Simulation summary

Ru (ruthenium metal) (space group P6_3/mmc, hexagonal), ordered substitutional alloy with Re occupying 1/16 of the Ru sites, neutral Ru15Re supercell, space group P-6m2, uniaxial tension along [0001], all other stress components relaxed; DFT-r2SCAN; distance between the Ru-Ru neighbours that the load stretches most (at 10% tensile strain) 2.820 Å; distance between the Ru-Ru neighbours that the load stretches most (at 10.5% tensile strain) 2.870 Å; distance between the Ru-Ru neighbours that the load stretches most (at 11.1% tensile strain) 2.911 Å; distance between the Ru-Ru neighbours that the load stretches most (at 11.4% tensile strain) 2.939 Å; distance between the Ru-Ru neighbours that the load stretches most (at 11.8% tensile strain) 2.963 Å; distance between the Ru-Ru neighbours that the load stretches most (at 12.5% tensile strain) 3.006 Å